DFT results

[r2SCAN+rVV10] P4/nmm PaAs2(001) on Im-3m Nb(110): work of separation = 3.33 J/m², shortest distance across = 2.60 Å, contact potential = -0.05 eV